formula, case, method, remark, result
bare W(110) surface, "reaction Si(OH)(OtBu)3 → Si(OH)(OtBu)2* + OtBu* (Si(OH)(OtBu)3 = tris(tert-butoxy)(hydroxy)silane) at a full inhibitor layer of butanethiol (bound by BuSH → C4H9S* + ½ H2; 6.1 per nm²), 1.48 nm² cell, gas at 10 Pa", transition-state theory on rev-vdW-DF2//r2SCAN+rVV10, "not checked against measurements; a surface atom is drawn up, over an unknown barrier; from a constrained structure, not a true saddle; with estimated vibrations", log10 of the forward rate constant from the adsorbed state (s⁻¹) at 250 °C -114.3
"NH2/NH-terminated amorphous Si3N4 (4.3 NH2/nm², 4.3 NH/nm²)", "reaction N-H* + Hf(NMe2)4 → N-Hf(NMe2)3* + HNMe2 (Hf(NMe2)4 = tetrakis(dimethylamido)hafnium) at a full inhibitor layer of 1,2-ethanedithiol (bound by ethanedithiol + NH2* → C2H5S2* + NH3; 3.4 per nm²), 1.16 nm² cell, gas at 10 Pa", transition-state theory on optB88-vdW//r2SCAN+rVV10, not checked against measurements; an unconfirmed saddle; its edge-sharing tetrahedra may be unusually reactive; one patch of a glass that a learned potential made; the reference layer relaxed to a lower form; the slab has a lower form; with estimated vibrations, log10 of the forward rate constant from the adsorbed state (s⁻¹) at 250 °C -10.7
bare Cu(111), "reaction AlHMe2 → AlHMe* + Me* (AlHMe2 = hydridodimethylaluminium) at a full inhibitor layer of butanethiol (bound by BuSH → C4H9S* + ½ H2; 6.1 per nm²), 1.48 nm² cell, gas at 10 Pa", transition-state theory on optB88-vdW//r2SCAN+rVV10, "not checked against measurements; from a constrained structure, not a true saddle; the inhibitors move aside, over an unknown barrier; the top may be a constrained point on the way into the layer; with estimated vibrations", log10 of the forward rate constant from the adsorbed state (s⁻¹) at 250 °C -6.6
hydroxylated monoclinic HfO2(-111) slab with a terminal OH density of 2.3 nm⁻² and a bridging OH density of 2.3 nm⁻², "reaction O-H* + HfCl4 → O-HfCl3* + HCl at a full inhibitor layer of aniline (bound by aniline + OH* → C6H6N* + H2O; 4.6 per nm²), less one molecule per cell,, 1.31 nm² cell, gas at 10 Pa", transition-state theory on optB88-vdW//r2SCAN+rVV10, not checked against measurements; with estimated vibrations, log10 of the forward rate constant from the adsorbed state (s⁻¹) at 250 °C 3.1
a-SiO2 slab with 4.1 surface OH per nm², "reaction O-H* + HfCp(NMe2)3 → O-Hf(C5H5)(NMe2)2* + HNMe2 (HfCp(NMe2)3 = (cyclopentadienyl)tris(dimethylamido)hafnium) at a full inhibitor layer of (dimethylamino)dimethyl(octyl)silane (bound by SiMe2(nOct)(NMe2) + H* → SiC10H23* + C2H7N; 2.8 per nm²), 1.45 nm² cell, gas at 10 Pa", transition-state theory on HSE06-D3(BJ)//r2SCAN+rVV10, "not checked against measurements; from a constrained structure, not a true saddle; one patch of a glass that a learned potential made; the slab has a lower form; with estimated vibrations", log10 of the forward rate constant from the adsorbed state (s⁻¹) at 250 °C -38.6
bare Mo(110) surface, "reaction MoF6 → MoF5* + F* at a full inhibitor layer of acetylacetone (enol) (bound by Hacac → C5H7O2* + ½ H2; 3.3 per nm²), 1.54 nm² cell, gas at 10 Pa", transition-state theory on rev-vdW-DF2//r2SCAN+rVV10, "not checked against measurements; each molecule is taken to wait as the bound ion; the adsorbed precursor is ionized, so this holds only at about one per cell; with estimated vibrations", log10 of the forward rate constant from the adsorbed state (s⁻¹) at 400 °C -2.2
clean (100) surface of TiN, "reaction HfCl4 → HfCl3* + Cl* at a full inhibitor layer of pyridine (bound by pyridine → C5H4N* + ½ H2; 4.5 per nm²), 1.78 nm² cell, gas at 10 Pa", transition-state theory on rev-vdW-DF2//r2SCAN+rVV10, "not checked against measurements; from a constrained structure, not a true saddle; other bonds change too; the inhibitors move aside, over an unknown barrier; the top may be a constrained point on the way into the layer; the top may be too high; with estimated vibrations", "log10 of the forward rate constant from the adsorbed state (s⁻¹) at 250 °C -5.9; lg(k_rev/s⁻¹), T = 250 °C 0.7; log10 of the forward rate per site in s⁻¹ at 250 °C, ignoring the reverse reaction -16.2"
"native oxide of Co metal (wurtzite CoO(0001) model, 5.7 bridging OH groups per nm²)", "reaction O-H* + Ru(PhEt)(Et-chd) → O-Ru(PhEt)(Et-chd·H)* (Ru(PhEt)(Et-chd) = (1-ethyl-1,4-cyclohexadiene)(ethylbenzene)ruthenium), 1.40 nm² cell, gas at 10 Pa", transition-state theory on HSE06-D3(BJ)//r2SCAN+rVV10, r2SCAN+rVV10 missed its lab check on sticking probabilities; a lower path may exist; crowded by its periodic images; with estimated vibrations, log10 of the forward rate constant from the adsorbed state (s⁻¹) at 250 °C -4.4
Si0.5Ge0.5(100)-(2×1):H (1 H per dimer atom), "reaction PH2(tBu) → PH2* + tBu* (opening one of the surface's Si-Ge bonds; PH2(tBu) = (tert-butyl)phosphine), 1.22 nm² cell, gas at 10 Pa", transition-state theory on HSE06-D3(BJ)//r2SCAN+rVV10, r2SCAN+rVV10 missed its lab check on sticking probabilities; a lower path may exist; one random arrangement of the alloy; with estimated vibrations, log10 of the forward rate constant from the adsorbed state (s⁻¹) at 250 °C -8.2
"amorphous MoO3, OH coverage 4.1 nm⁻² (native MoOx model)", "reaction O-H* + Mo(MeCp)(CO)2(NO) → O-Mo(CO)2(NO)* + MeCpH (Mo(MeCp)(CO)2(NO) = dicarbonyl(methylcyclopentadienyl)(nitrosyl)molybdenum), 1.46 nm² cell, gas at 10 Pa", transition-state theory on optB88-vdW//r2SCAN+rVV10, r2SCAN+rVV10 missed its lab check on sticking probabilities; a higher saddle may lie on the way; a lower path may exist; a spin crossing wasn't calculated; one patch of a glass that a learned potential made; with estimated vibrations, log10 of the forward rate constant from the adsorbed state (s⁻¹) at 250 °C 0.0
clean (110) surface of NiAl, "reaction [C4H9S]* + MoCl5 → Cl* + [C4H9S]MoCl4 at a full inhibitor layer of butanethiol (bound by BuSH → C4H9S* + ½ H2; 6.5 per nm²), less one molecule per cell,, 0.92 nm² cell, gas at 10 Pa", transition-state theory on rev-vdW-DF2//r2SCAN+rVV10, "not checked against measurements; a lower path may exist; each molecule is taken to wait as the bound ion; from a constrained structure, not a true saddle; the adsorbed precursor is ionized, so this holds only at about one per cell; the reference layer relaxed to a lower form; the top may be a constrained point on the way into the layer; with estimated vibrations", log10 of the forward rate constant from the adsorbed state (s⁻¹) at 400 °C -1.9
amorphous Al2O3 with 7.2 OH per nm², "reaction O-[C3H9Si]* + WOCl4 → O-WOCl3* + [C3H9Si]Cl at a full inhibitor layer of (dimethylamino)trimethylsilane (bound by SiMe3(NMe2) + H* → SiC3H9* + C2H7N; 2.7 per nm²), less one molecule per cell,, 1.11 nm² cell, gas at 10 Pa", transition-state theory on HSE06-D3(BJ)//r2SCAN+rVV10, not checked against measurements; one patch of a glass that a learned potential made; the slab has a lower form; with estimated vibrations, log10 of the forward rate constant from the adsorbed state (s⁻¹) at 400 °C 2.1
amorphous InGaZnO4 with 6.9 OH per nm², "reaction [C6H6N]* + Ru(tmm)(CO)3 → [C6H6N]Ru(tmm)(CO)2* + CO (Ru(tmm)(CO)3 = tricarbonyl(trimethylenemethane)ruthenium) at a full inhibitor layer of aniline (bound by aniline + OH* → C6H6N* + H2O; 4.3 per nm²), 1.16 nm² cell, gas at 10 Pa", transition-state theory on HSE06-D3(BJ)//r2SCAN+rVV10, "not checked against measurements; from a constrained structure, not a true saddle; one patch of a glass that a learned potential made; the slab has a lower form; with estimated vibrations", log10 of the forward rate constant from the adsorbed state (s⁻¹) at 250 °C -28.4
"disordered RuO2 layer on Ru(0001), with 3.8 OH per nm² (a model of ruthenium's native oxide)", "reaction Ru(EtCp)2 → C14H17Ru* + H* (by C-H scission; Ru(EtCp)2 = bis(ethylcyclopentadienyl)ruthenium) at a full inhibitor layer of bis(dimethylamino)dimethylsilane (bound by SiMe2(NMe2)2 + H* → SiC4H12N* + C2H7N; 1.9 per nm²), 1.57 nm² cell, gas at 10 Pa", transition-state theory on optB88-vdW//r2SCAN+rVV10, not checked against measurements; an unconfirmed saddle; its electronic state is in doubt; one patch of a glass that a learned potential made; with estimated vibrations, log10 of the forward rate constant from the adsorbed state (s⁻¹) at 250 °C -16.5
bare Ru(0001) surface, "reaction [C5H14NSi]* + HfCp2Me2 → Me* + [C5H14NSi]Hf(C5H5)2Me* (HfCp2Me2 = bis(cyclopentadienyl)dimethylhafnium) at a full inhibitor layer of (dimethylamino)trimethylsilane (bound by SiMe3(NMe2) → SiC5H14N* + ½ H2; 1.9 per nm²), 1.57 nm² cell, gas at 10 Pa", transition-state theory on rev-vdW-DF2//r2SCAN+rVV10, "not checked against measurements; from a constrained structure, not a true saddle; with estimated vibrations", log10 of the forward rate constant from the adsorbed state (s⁻¹) at 250 °C 0.7